First-principles data

With harmonic transition-state theory on optB88-vdW//rev-vdW-DF2, we obtain for CO2(ads) → CO(ads) + O(ads) on CoAl(110) with mixed Al/Co termination (remark: the same calculation in rev-vdW-DF2 missed its lab check on barriers) a log10 of the forward rate constant in s⁻¹ (200 °C) of 11.4, a log10 of the forward rate constant in s⁻¹ (300 °C) of 11.8, a log10 of the forward rate constant in s⁻¹ (400 °C) of 12.1, a log10 of the backward rate constant in s⁻¹ (300 °C, per site at unit coverages) of -2.0 and a log10 of the reaction probability per collision from the gas (300 °C) of 0.0.